DFT results

anatase-type SnO2; GGA-PBEsol; D_calc: 6.050 g cm⁻³; average nearest-neighbour interatomic distance: 2.065 Å; unit-cell parameter a: 4.015 Å; unit cell dimension c: 10.26 Å; avg. NN distance at the Sn site (6 neighbors): 2.071 Å; vs measured: SnO2 (cassiterite, P42/mnm): density = 6.99 g/cm³ (pure material)
graphite (C) [P63/mmc]; rev-vdW-DF2; single-crystal elastic constant C44: 2.44 GPa; VRH Poisson's ratio: 0.218; vs measured: C44 = 4.5 GPa (graphite, single crystal, 293 K), Poisson's ratio = 0.31 (graphite, polycrystal, 298 K, isotropic graphite, extrapolated to zero porosity)
chalcopyrite CuInS2; GGA-PBEsol; single-crystal elastic constant C44: 38.72 GPa; VRH Poisson's ratio: 0.343; polycrystalline longitudinal elastic wave velocity vl: 4.791 km s⁻¹; isotropic aggregate VS: 2.342 km s⁻¹; elastic Debye temperature θD: 284.9 K; vs measured: Debye temperature = 273 K (chalcopyrite, low-temperature limit, T to 0 K)
GaInP2 [P-4m2]; GGA-PBEsol; formation energy: -0.28 eV/atom